Formula & Space group & Theory & Remark & top zone-centre optical mode [1/cm] \\
\hline
MgSe2 & I4/mmm & LDA & without LO-TO splitting & 181 \\